Relaxed structures from a DFT study of AlI3 adsorbed on Al/Co-terminated CoAl(110) precovered with 3.3 CH2CHCH2 per nm²

They can include metastable forms and reference structures, such as a clean host or a free molecule. Learned potentials proposed many of the starting structures, and made any amorphous part.

A slab (Al33C9Co32H15I3), relaxed in rev-vdW-DF2 with the first 32 atoms held:
92
Lattice="9.8332 0 0 -3.2777 9.2708 0 0 0 25" pbc="T T F"
Al 0 0 6
Co 2.458 0 6
Al 4.917 0 6
Co 7.375 0 6
Co -0.819 2.318 6
Al 1.639 2.318 6
Co 4.097 2.318 6
Al 6.555 2.318 6
Al -1.639 4.635 6
Co 0.819 4.635 6
Al 3.278 4.635 6
Co 5.736 4.635 6
Co -2.458 6.953 6
Al 0 6.953 6
Co 2.458 6.953 6
Al 4.917 6.953 6
Co 0.819 1.159 8.007
Al 3.278 1.159 8.007
Co 5.736 1.159 8.007
Al 8.194 1.159 8.007
Al 0 3.477 8.007
Co 2.458 3.477 8.007
Al 4.917 3.477 8.007
Co 7.375 3.477 8.007
Co -0.819 5.794 8.007
Al 1.639 5.794 8.007
Co 4.097 5.794 8.007
Al 6.555 5.794 8.007
Al -1.639 8.112 8.007
Co 0.819 8.112 8.007
Al 3.278 8.112 8.007
Co 5.736 8.112 8.007
Al 0.008 0.009 10.033
Co 2.454 0.003 9.998
Co 7.367 0.012 10.05
Al 1.642 2.331 9.991
Co 4.083 2.309 9.992
Al 6.547 2.303 9.999
Co 9.005 2.312 9.975
Al -1.638 4.634 10.023
Co 0.824 4.646 10.017
Co 5.757 4.631 9.98
Al 3.286 4.653 10.011
Al -0.009 6.945 10.044
Co 2.462 6.947 10.006
Al 4.919 6.962 10.024
Co 7.369 6.959 10.043
Al 1.629 9.262 10.031
Al 4.877 3.485 11.927
Al 3.312 1.124 12.047
Al 8.254 1.139 12.05
Co 0.892 1.262 11.954
Co 7.32 3.392 11.959
Al -0.053 3.472 11.962
Co 2.479 3.485 12.018
Al 6.572 5.745 12.017
Co 4.157 5.843 11.995
Co 0.804 8.06 12.026
Co 5.696 1.187 12.075
Co -0.828 5.762 12.072
Al 1.672 5.787 12.075
Al 3.225 8.129 12.052
Co 5.739 8.129 12.056
Al -1.625 8.162 12.07
C 0.717 2.231 13.749
C 7.436 2.33 13.77
C 5.274 6.015 13.809
C 5.006 1.824 13.919
C 2.087 2.704 13.9
H 7.099 3.4 13.861
C 6.352 1.389 14.009
C 2.412 4.096 13.977
C 5.969 7.306 13.955
C 5.203 8.503 13.979
H 4.823 2.894 14.136
H 0.017 3.035 14.062
H 4.2 6.109 14.079
Al 0.485 7.722 14.318
H 4.16 8.341 14.275
H 0.492 1.342 14.358
H 2.747 1.989 14.386
H 8.304 2.183 14.423
H 3.368 4.347 14.439
H 1.619 4.758 14.35
H 5.725 5.191 14.385
H 6.95 7.317 14.438
H 8.931 0.075 14.513
H 4.304 1.196 14.476
H 6.537 0.51 14.625
I -0.978 5.423 14.688
I -1.071 9.057 15.995
I 2.383 7.239 16.068

A slab (Al33C9Co32H15I3), relaxed in rev-vdW-DF2 with the first 32 atoms held:
92
Lattice="9.8332 0 0 -3.2777 9.2708 0 0 0 25" pbc="T T F"
Al 0 0 6
Co 2.458 0 6
Al 4.917 0 6
Co 7.375 0 6
Co -0.819 2.318 6
Al 1.639 2.318 6
Co 4.097 2.318 6
Al 6.555 2.318 6
Al -1.639 4.635 6
Co 0.819 4.635 6
Al 3.278 4.635 6
Co 5.736 4.635 6
Co -2.458 6.953 6
Al 0 6.953 6
Co 2.458 6.953 6
Al 4.917 6.953 6
Co 0.819 1.159 8.007
Al 3.278 1.159 8.007
Co 5.736 1.159 8.007
Al 8.194 1.159 8.007
Al 0 3.477 8.007
Co 2.458 3.477 8.007
Al 4.917 3.477 8.007
Co 7.375 3.477 8.007
Co -0.819 5.794 8.007
Al 1.639 5.794 8.007
Co 4.097 5.794 8.007
Al 6.555 5.794 8.007
Al -1.639 8.112 8.007
Co 0.819 8.112 8.007
Al 3.278 8.112 8.007
Co 5.736 8.112 8.007
Co 2.462 0.014 10
Al 4.924 0.009 10.046
Co -0.82 2.321 9.972
Al 1.635 2.316 10.032
Co 4.086 2.325 10.04
Al 6.553 2.311 10.011
Al -1.63 4.646 10.026
Co 0.815 4.641 10.014
Al 3.275 4.64 10.014
Co 5.749 4.62 9.978
Al 4.919 6.941 10.039
Co -2.456 6.96 10.004
Al 0.003 6.956 10.03
Co 2.47 6.959 10.005
Al -3.272 9.259 10.009
Co 4.087 9.258 10
Al 8.207 1.13 11.912
Co 0.79 1.136 12.009
Al 0.007 3.46 12.021
Co 2.431 3.496 12.039
Al 4.945 3.496 12
Co 7.404 3.465 11.996
Co 4.078 5.733 11.997
Al 1.608 5.829 12.027
Al 6.556 5.779 11.998
Al -1.578 8.118 12.01
Co 0.843 8.123 12.023
Al 3.297 1.146 12.093
Co 5.774 1.19 12.102
Co -0.845 5.8 12.058
Al 3.291 8.074 12.093
Co 5.762 8.095 12.059
C 7.022 1.831 13.83
C 4.203 4.591 13.783
C 1.762 4.114 13.882
C -2.936 8.96 13.867
C 0.463 1.133 13.975
C 7.463 3.211 13.964
C 3.103 3.632 13.974
H 3.894 5.649 13.991
H 7.787 1.082 14.084
C 5.689 1.385 14.101
H 1.648 5.181 14.147
C 5.706 8.167 14.067
H -2.009 8.433 14.162
H 1.4 1.45 14.442
H 8.46 3.302 14.412
H 0.99 3.538 14.405
H 5.097 4.387 14.388
Al 0.753 8.04 14.382
H -0.373 1.648 14.462
H 3.279 2.715 14.546
H 6.78 3.86 14.527
H 5.88 7.178 14.51
H 5.658 0.435 14.643
H 5.021 2.111 14.567
H 4.853 8.641 14.564
I -1.036 6.009 14.693
I 2.692 7.155 15.941
I 3.039 0.337 16.265

A slab (Al33C9Co32H15I3), relaxed in rev-vdW-DF2 with the first 32 atoms held:
92
Lattice="9.8332 0 0 -3.2777 9.2708 0 0 0 25" pbc="T T F"
Al 0 0 6
Co 2.458 0 6
Al 4.917 0 6
Co 7.375 0 6
Co -0.819 2.318 6
Al 1.639 2.318 6
Co 4.097 2.318 6
Al 6.555 2.318 6
Al -1.639 4.635 6
Co 0.819 4.635 6
Al 3.278 4.635 6
Co 5.736 4.635 6
Co -2.458 6.953 6
Al 0 6.953 6
Co 2.458 6.953 6
Al 4.917 6.953 6
Co 0.819 1.159 8.007
Al 3.278 1.159 8.007
Co 5.736 1.159 8.007
Al 8.194 1.159 8.007
Al 0 3.477 8.007
Co 2.458 3.477 8.007
Al 4.917 3.477 8.007
Co 7.375 3.477 8.007
Co -0.819 5.794 8.007
Al 1.639 5.794 8.007
Co 4.097 5.794 8.007
Al 6.555 5.794 8.007
Al -1.639 8.112 8.007
Co 0.819 8.112 8.007
Al 3.278 8.112 8.007
Co 5.736 8.112 8.007
Co 2.46 0.012 10.001
Al 4.922 0.013 10.047
Al 1.629 2.313 10.037
Al 6.547 2.31 10.012
Co 9.008 2.326 9.964
Al -1.636 4.644 10.024
Co 0.809 4.636 10.014
Al 3.268 4.639 10.015
Co 5.737 4.62 9.982
Al 4.917 6.943 10.032
Co -2.455 6.958 9.998
Al -0.001 6.954 10.025
Co 2.471 6.964 10.001
Al -3.274 9.26 10.009
Co 4.096 9.253 10.005
Co 4.089 2.321 10.055
Al 8.208 1.161 11.921
Co 0.764 1.119 12.01
Al -0.016 3.461 12.033
Co 2.416 3.495 12.039
Al 4.908 3.497 12.034
Co 7.373 3.458 11.983
Al 1.6 5.837 12.006
Co 4.062 5.756 11.99
Al 6.546 5.777 11.98
Al -1.587 8.109 12.007
Co 0.832 8.117 12.012
Al 3.267 1.132 12.101
Co 5.784 1.216 12.107
Co -0.856 5.796 12.058
Al 3.277 8.121 12.095
Co 5.758 8.083 12.06
C 4.154 4.708 13.795
C 1.745 4.062 13.885
C -3.009 8.827 13.88
C 6.474 0.869 13.997
C 0.279 1.011 13.961
C 6.083 2.237 13.973
C 7.12 3.28 13.961
C 3.117 3.678 13.968
H 3.753 5.74 13.962
H 1.556 5.118 14.143
C 5.711 7.934 14.072
H 7.534 0.7 14.207
H -2.034 8.384 14.16
H 9.209 1.458 14.4
H 1.019 3.433 14.416
H 6.794 4.214 14.433
H 5.034 4.595 14.439
Al 0.791 7.938 14.353
H 1.163 1.404 14.476
H 5.136 2.459 14.47
H 3.347 2.767 14.528
H 8.049 2.973 14.467
H 5.986 6.943 14.454
H 5.878 0.202 14.624
H 4.822 8.293 14.591
I -1.025 5.948 14.697
I 3.208 0.497 16.035
I 2.569 6.992 16.079

A slab (Al33C9Co32H15I3), relaxed in rev-vdW-DF2 with the first 32 atoms held:
92
Lattice="9.8332 0 0 -3.2777 9.2708 0 0 0 25" pbc="T T F"
Al 0 0 6
Co 2.458 0 6
Al 4.917 0 6
Co 7.375 0 6
Co -0.819 2.318 6
Al 1.639 2.318 6
Co 4.097 2.318 6
Al 6.555 2.318 6
Al -1.639 4.635 6
Co 0.819 4.635 6
Al 3.278 4.635 6
Co 5.736 4.635 6
Co -2.458 6.953 6
Al 0 6.953 6
Co 2.458 6.953 6
Al 4.917 6.953 6
Co 0.819 1.159 8.007
Al 3.278 1.159 8.007
Co 5.736 1.159 8.007
Al 8.194 1.159 8.007
Al 0 3.477 8.007
Co 2.458 3.477 8.007
Al 4.917 3.477 8.007
Co 7.375 3.477 8.007
Co -0.819 5.794 8.007
Al 1.639 5.794 8.007
Co 4.097 5.794 8.007
Al 6.555 5.794 8.007
Al -1.639 8.112 8.007
Co 0.819 8.112 8.007
Al 3.278 8.112 8.007
Co 5.736 8.112 8.007
Al 0.023 0.014 10.025
Co 2.461 0.003 9.996
Al 1.646 2.326 10.023
Co 4.101 2.315 10.015
Al 6.543 2.302 9.987
Co 8.993 2.328 10
Co 0.824 4.626 10.045
Al 3.286 4.648 10.032
Co 5.735 4.633 9.981
Al 8.19 4.634 10.039
Al -0.006 6.938 10.037
Co 2.463 6.94 9.985
Al 4.932 6.959 10.01
Co 7.373 6.953 10.046
Al 1.642 9.26 10.012
Co 4.107 9.265 9.991
Al 3.339 1.111 12.035
Al 8.236 1.1 11.978
Co 0.9 1.232 11.996
Co 7.283 3.37 11.964
Al -0.057 3.465 12.026
Al 4.884 3.508 11.998
Al 6.58 5.729 12.027
Co 4.159 5.89 11.988
Co 0.814 8.076 12
Al 3.239 8.109 11.98
Co 5.773 1.11 12.052
Co 2.512 3.482 12.073
Co -0.818 5.772 12.082
Al 1.681 5.808 12.052
Al -1.61 8.147 12.054
Co 5.763 8.158 12.052
C 6.757 1.868 13.829
C 0.681 2.374 13.797
C 6.491 3.295 13.809
C 5.299 6.166 13.769
H 1.103 1.371 14.044
C 3.061 3.223 14.036
C 1.663 3.458 13.967
H 4.201 6.236 13.972
C 5.995 7.442 13.961
C 5.311 8.684 13.993
C 5.666 0.958 14.051
H 5.453 3.489 14.137
H 7.738 1.577 14.224
Al 0.58 7.715 14.303
H 4.268 8.639 14.317
H 3.356 2.223 14.367
H -0.24 2.531 14.384
H 7.148 3.902 14.44
H 1.308 4.391 14.41
H 5.715 5.367 14.394
H 6.985 7.407 14.425
H 9.154 0.214 14.478
H 3.622 4.022 14.532
H 2.644 9.269 14.508
H 4.795 1.378 14.556
I -0.979 5.564 14.697
I 2.437 6.849 15.974
I -0.787 9.225 15.971

A slab (Al33C9Co32H15I3), relaxed in rev-vdW-DF2 with the first 32 atoms held:
92
Lattice="9.8332 0 0 -3.2777 9.2708 0 0 0 25" pbc="T T F"
Al 0 0 6
Co 2.458 0 6
Al 4.917 0 6
Co 7.375 0 6
Co -0.819 2.318 6
Al 1.639 2.318 6
Co 4.097 2.318 6
Al 6.555 2.318 6
Al -1.639 4.635 6
Co 0.819 4.635 6
Al 3.278 4.635 6
Co 5.736 4.635 6
Co -2.458 6.953 6
Al 0 6.953 6
Co 2.458 6.953 6
Al 4.917 6.953 6
Co 0.819 1.159 8.007
Al 3.278 1.159 8.007
Co 5.736 1.159 8.007
Al 8.194 1.159 8.007
Al 0 3.477 8.007
Co 2.458 3.477 8.007
Al 4.917 3.477 8.007
Co 7.375 3.477 8.007
Co -0.819 5.794 8.007
Al 1.639 5.794 8.007
Co 4.097 5.794 8.007
Al 6.555 5.794 8.007
Al -1.639 8.112 8.007
Co 0.819 8.112 8.007
Al 3.278 8.112 8.007
Co 5.736 8.112 8.007
Co 2.465 0.001 10.007
Co -0.811 2.317 9.994
Co 4.091 2.336 10.012
Al 6.561 2.314 10.019
Co 0.806 4.625 10
Al 3.271 4.635 10.037
Co 5.727 4.622 10.016
Al 8.183 4.619 10.024
Al 4.923 6.948 10.029
Al 0 6.952 10.032
Co 2.469 6.953 9.998
Co 7.368 6.958 9.984
Al -3.267 9.262 10.022
Al 1.642 9.268 10.007
Co 4.114 9.259 9.979
Al 1.655 2.323 10.052
Co 5.742 1.125 11.933
Al 1.56 5.827 11.95
Co 0.828 1.103 12.045
Al 3.267 1.181 12.021
Al 8.186 1.164 11.964
Al 0.065 3.411 12.024
Co -0.884 5.704 12.019
Co 4.096 5.772 12.034
Al 6.54 5.816 11.971
Al -1.557 8.035 12
Al 3.353 8.105 11.995
Co 0.883 8.159 12.04
Al 4.978 3.428 12.06
Co 7.412 3.442 12.117
Co 5.792 8.125 12.084
Co 2.526 3.557 12.158
H 3.61 6.257 13.657
C -2.94 8.757 13.935
C 0.649 0.905 14.038
C 1.785 3.916 14.031
C 8.224 4.062 13.988
C -1.487 5.53 13.963
C 6.967 3.383 14.119
C 3.201 4.075 14.127
C 5.565 8.241 14.086
H -2.115 8.079 14.219
H 1.196 4.817 14.252
H 7.416 6.005 14.336
H -0.728 3.52 14.355
C 3.78 5.423 14.44
H 1.613 1.105 14.525
H -0.154 1.483 14.524
H 6.973 2.374 14.542
H 1.351 3.037 14.506
H 6.132 3.982 14.502
H 5.49 7.256 14.544
I 1.579 8.588 14.54
H 4.827 8.939 14.503
H 3.751 3.246 14.593
H -0.649 5.933 14.551
H 4.846 5.382 14.7
Al 2.874 6.46 15.96
I 0.998 5.335 17.227
I 4.416 7.7 17.524
